Computed values

When intermetallic La₂NiZn [Amm2] (+1.5% (001) biaxial strain) is calculated with MS0, the average volume per atom is 25.2 Å³ per atom. When intermetallic HfRuAl₂ [F4̄3m] (with the lattice vectors of TiRuAl₂) is calculated with HSEsol, the calculated Eg (direct) is 0.663 eV. We ran vdW-DF-C09 on NiO₂F [C222₁] and found that its E_f is -1.07 eV atom⁻¹. When the palladium iridium germanide PdIrGe [P4/nmm] is calculated with r2SCAN, the out-of-plane (c-axis) ρλ product is 11.54 10⁻¹⁶ Ω m². When the tantalum gallium carbide Ta₂GaC [R3̄m] is calculated with r2SCAN, the phonon contribution to the basal-plane electrical resistivity at 300 K is 30.53 uOhm cm, the 300 K lattice-scattering resistivity along c is 35.69 uOhm cm, the electron-phonon coupling strength λ is 0.851 and the conduction-electron mean free path at 300 K is 3.857 nm. We ran HSE06 on intermetallic TaCuGa₂ [P4/mmm] and found that its bulk modulus K is 154 GPa. We ran rev-vdW-DF2 on intermetallic Pd₂CuSn₂ [C2/m] and found that its density of states within about 0.4 eV of the Fermi energy is 0.291 states/eV per atom. When the lanthanum cobalt zinc germanide La₂Co₄ZnGe₃ [P4̄m2] is calculated with MACE-MPA-0 (machine-learned potential), the E_f is -0.48 eV atom⁻¹. When intermetallic NiAg₃ [C2/m] is calculated with PBEsol+DMFT, the long-time d-shell moment in the paramagnet (maximum over sites) is 0.444 μB, the largest instantaneous d-shell moment m_inst is 1.020 μB and the quasiparticle mass renormalisation is 2.502. We ran r2SCAN+SOC on scheelite HfGeO₄ and found that its calculated Eg (direct) is 5.131 eV. We ran HSE06 on intermetallic Al₂Pt [I4/mcm] and found that its calculated energy band gap is 0.00 eV. Experiment gives Al2Pt (Fm-3m) a band gap of 0 eV (a metal, no gap). When Si₂CGe [Pmm2] (uniaxial [010] strain of -2.25%) is calculated with PBEsol (remark: doubtful), the resistivity ρ at 300 K is 68.2 uOhm cm. We ran r2SCAN+SOC on ordered Ba₀.₅Ca₀.₅AgSn [Imm2] (-1.5% (100) biaxial strain) and found that its average volume per atom is 27.0 Å³ per atom. When the zinc tungsten oxide ZnWO₄ [P2/c] (uniaxial [010] strain of +1%) is calculated with DD-RSH-CAM, the calculated energy band gap is 5.69 eV. When the lead tin zinc telluride PbSn₂ZnTe₄ [C2/m] (with the lattice vectors of CdSn₂ZnTe₄) is calculated with HSE06, the density of states within about 0.2 eV of the Fermi energy is 0.074 states/eV per atom. We ran PBEsol on the rubidium indium phosphide Rb₃InP₂ [Ibam] (with the lattice vectors of K₃InP₂) (remark: doubtful) and found that its ε(0) is 11.6. When SrSiF6 [R-3] is calculated with LDA (remark: doubtful: it includes the strain energy of another functional's geometry), the E_f is -3.81 eV atom⁻¹. We ran PET-OMat-S+D3(BJ) (machine-learned potential) on ordered Mg₀.₂Cd₀.₆Hg₀.₂Se [R3m] and found that its bulk modulus K is 49 GPa. When Zr₄AlSiN₂ [P6̄m2] is calculated with PBEsol, the resistivity ρ at 300 K is 31.2 uOhm cm. We ran PBEsol on the lead bismuth niobium oxide Pb₂BiNbO₆ [C2/m] and found that its calculated Eg (direct) is 1.758 eV. When the cobalt manganese chromium selenide CoMnCr₄Se₈ [F4̄3m] is calculated with MACE-MPA-0 (machine-learned potential) (remark: not the ground state), the lowest q = 0 optical phonon frequency ν_opt (minus sign if imaginary) is 76.95 1/cm. When Cu2MoBr6 [R-3] is calculated with LDA, the magnetization M is 0.22 Bohr magnetons per atom. We ran HSE06+D3(BJ) on 2H-WS₂ (uniaxial [112̄0] strain of +0.75%) and found that its calculated energy band gap is 1.55 eV. In experiments on unstrained WS2 (2H, P63/mmc), the band gap is 1.35 eV (single crystal, 300 K, indirect, optical absorption). We ran MS2 on HfZrTiS6 [Cm] (remark: doubtful: it includes the strain energy of another functional's geometry) and found that its ΔE_mix vs. C2/m HfZr₂S₆ and C2/m HfTi₂S₆ is 8.010 meV atom⁻¹. We ran PBEsol on intermetallic RuRhPt₂ [P4/mmm] and found that its elastic constant C13 is 236.7 GPa, its elastic constant C33 is 446.2 GPa, its elastic constant C44 is 183.2 GPa, its Poisson's ratio νH in the Hill approximation is 0.294, its longitudinal sound speed in the polycrystalline material is 5.368 km/s and its shear sound speed (polycrystalline) is 2.898 km/s. When the gallium aluminum phosphide GaAl₂P₃ [C222] is calculated with MS2 (remark: doubtful: it includes the strain energy of another functional's geometry), the E_f is -0.65 eV atom⁻¹. We ran PET-OMat-S (machine-learned potential) on Pd4Ga [Cmmm] and found that its lowest q = 0 optical phonon frequency ν_opt (minus sign if imaginary) is 103.8 1/cm. We ran SG4 on Sc2AlGa [P4/mmm] and found that its bulk modulus K is 81 GPa. When Ta₂NbAsP₂ [Amm2] (uniaxial [001] strain of -2%) is calculated with PBEsol, the density of states within about 0.2 eV of the Fermi energy is 0.158 states/eV per atom, the E_strained − E_unstrained is 4.407 meV atom⁻¹ and the stress along the uniaxial loading direction (positive for tension) is -4.362 GPa. We ran GFN1-xTB (tight binding) on h-BN [P63/mmc] (+4.5% shear strain between [1-100] and [0001]) and found that its lowest q = 0 optical phonon frequency ν_opt (minus sign if imaginary) is 10.86 1/cm. We ran PET-OMat-S (machine-learned potential) on intermetallic WRh₂Cu [I4/mmm] and found that its lowest q = 0 optical phonon frequency ν_opt (minus sign if imaginary) is 125.7 1/cm. We ran HISS+SOC on the barium lanthanum niobium oxide Ba₂LaNbO₆ [R3̄] and found that its calculated energy band gap is 5.42 eV.